Task: estimate the r2SCAN-L result for Zr replacing Hf in K2HfPoO6 [Fm-3m] (1 out of 4).
Answer: substitution energy 0.34 eV

Q: What does revTPSS give for the (010) surface of HfSiC2 [Pmc21] (18.6 Å film)?
A: The calculated smallest valence-to-conduction band gap at the same k-point is 0.296 eV.